{"formula": "CuIn2Co", "sg": "P4/mmm, no. 123", "xc": "r²SCAN", "remark": "not the ground state", "net magnetic moment μ [μB/atom]": 0.25}
{"formula": "AlGaZn3O6", "sg": "R3m, no. 160", "xc": "BEEF-vdW", "CBM effective mass [m₀]": 0.23}
{"formula": "Cd2GeO4", "sg": "C2/m, no. 12", "xc": "HISS+SOC", "computed minimum direct band gap [eV]": 3.000}
{"formula": "FeV2S6", "sg": "C2/m", "xc": "LDA", "DOS near E_F (about ±0.2 eV) [states/eV per atom]": 0.541}
{"formula": "MgSr5", "sg": "R32, no. 155", "xc": "PBEsol", "E_f [eV atom⁻¹]": 0.05}
{"formula": "ScPd2CuGa2", "sg": "P-3m1", "xc": "PET-OMat-S (machine-learned potential)", "E_f [eV atom⁻¹]": -0.60}
{"formula": "WHfSe4", "sg": "C2/m, no. 12", "xc": "LDA", "DOS near E_F (about ±0.2 eV) [states/eV per atom]": 0.560}
{"formula": "SnGeO3", "sg": "R3m", "xc": "HSE06", "remark": "doubtful: it includes the strain energy of another functional's geometry", "E_f [eV atom⁻¹]": -1.27}
{"formula": "PbCaTe2", "sg": "R-3m, no. 166", "xc": "PET-OMAD-S (machine-learned potential)", "B_0 [GPa]": 35}
{"formula": "BiSAt", "sg": "P2_1/m, no. 11", "case": "+4.5% uniaxial strain along [100]", "xc": "LDA", "remark": "without LO-TO splitting", "top zone-centre optical mode [1/cm]": 248}
{"formula": "Zn4BeS5", "sg": "I-4m2, no. 119", "case": "+2.4% biaxial strain in the (001) plane", "xc": "PET-OMAD-S+D3(BJ) (machine-learned potential)", "remark": "without LO-TO splitting", "top zone-centre optical mode [1/cm]": 553}
{"formula": "ZnCs2GeTe4", "sg": "I-42m, no. 121", "xc": "HSE06", "density ρ [g cm⁻³]": 4.950, "average nearest-neighbour interatomic distance [Å]": 2.876, "cell length a [Å]": 9.204, "unit cell dimension c [Å]": 7.240, "⟨d_NN⟩ (Ge site, 4-fold coordination) [Å]": 2.608}
{"formula": "Sn5Ge2Si3", "sg": "R3m, no. 160", "xc": "PBEsol", "remark": "without LO-TO splitting", "top zone-centre optical mode [1/cm]": 357}
{"formula": "Al4FeMn3", "sg": "P4/mmm, no. 123", "xc": "vdW-DF-C09", "DOS near E_F (about ±0.2 eV) [states/eV per atom]": 0.740, "spin polarization around the Fermi energy [%]": -52.37, "max. atomic spin moment m_s [μB]": 2.053}
{"formula": "SnGe6C", "sg": "R3m", "xc": "r²SCAN", "V/N [Å3/atom]": 21.1}
{"formula": "Al3NPAs", "sg": "Imm2, no. 44", "xc": "revTPSS", "remark": "doubtful", "hole eff. mass (directional harmonic avg.) [m₀]": 0.344}
{"formula": "InKFr2H2F4", "sg": "I4/mmm, no. 139", "xc": "PET-MAD-S 1.6 (machine-learned potential)", "elastic stiffness constant C44 [GPa]": 10.80, "ν_VRH": 0.293, "isotropic aggregate V_P [km/s]": 2.976, "polycrystalline transverse sound velocity [km/s]": 1.610, "θ_D^el [K]": 195.0}
{"formula": "hexagonal GaInO3", "sg": "P6_3/mmc, no. 194", "case": "-2.25% uniaxial strain along [11-20]", "xc": "DD-r²SCANH", "computed minimum direct band gap [eV]": 4.660, "expt.": "unstrained GaInO3 (β-Ga2O3 type, C2/m): band gap = 3.3 eV (approximate)"}
{"formula": "Li5Ga4", "sg": "P-3m1", "xc": "r²SCAN", "V/N [Å3/atom]": 14.8}
{"formula": "FeV2", "sg": "Fmmm, no. 69", "xc": "PET-OMat-S (machine-learned potential)", "remark": "without LO-TO splitting", "top zone-centre optical mode [1/cm]": 261}
{"formula": "SnMgO2", "sg": "I4mm, no. 107", "case": "-0.5% biaxial strain in the (100) plane", "xc": "MS2", "computed minimum direct band gap [eV]": 2.252}
{"formula": "Mg2AsP3", "sg": "C2, no. 5", "xc": "HSE06", "cell length a [Å]": 9.016, "unit cell dimension b [Å]": 7.597, "unit cell dimension c [Å]": 4.434, "density ρ [g cm⁻³]": 2.709, "average nearest-neighbour interatomic distance [Å]": 2.353, "conventional unit cell angle β [deg]": 119.1}
{"formula": "NbFr2SeCl5", "sg": "I4mm, no. 107", "xc": "PBEsol", "static dielectric constant ε_0": 7.3}
{"formula": "YInSc2N4", "sg": "R-3m, no. 166", "xc": "r²SCAN", "E_f [eV atom⁻¹]": -1.56}
{"formula": "InPt4Ba", "sg": "F-43m, no. 216", "xc": "optB86b-vdW", "E_f [eV atom⁻¹]": -0.57}
{"formula": "CdSr2AsSb", "sg": "Cmc2_1, no. 36", "case": "+1.5% biaxial strain in the (010) plane, other dimensions held", "xc": "PET-OMat-S (machine-learned potential)", "strain-induced change in total energy [meV/atom]": 3.860, "mean in-plane stress σ_∥ (positive = tensile) [GPa]": 1.229}
{"formula": "RuCoCaGe2", "sg": "I-4m2, no. 119", "xc": "r²SCAN+rVV10", "DOS near E_F (about ±0.2 eV) [states/eV per atom]": 0.550}
{"formula": "KSnFI2", "sg": "P21/m", "case": "+1.5% biaxial strain in the (001) plane", "xc": "SevenNet-l3i5+D3(BJ) (machine-learned potential)", "remark": "doubtful: it relaxed to a cell whose proportions differ from the given one's by over 8%; without LO-TO splitting", "top zone-centre optical mode [1/cm]": 327}
{"formula": "ZnSrTeO5", "sg": "C2/c, no. 15", "xc": "r²SCAN", "CBM effective mass [m₀]": 0.36}
{"formula": "KAgNaIrH6", "sg": "F-43m", "xc": "LDA", "CBM effective mass [m₀]": 0.51}
{"formula": "Be2Cd2SeTe3", "sg": "Amm2", "xc": "HISS+SOC", "V/N [Å3/atom]": 26.6}
{"formula": "Ni5Sc", "sg": "Cmmm, no. 65", "xc": "r²SCAN", "DOS near E_F (about ±0.2 eV) [states/eV per atom]": 0.784, "spin polarization around the Fermi energy [%]": -56.67, "max. atomic spin moment m_s [μB]": 0.583}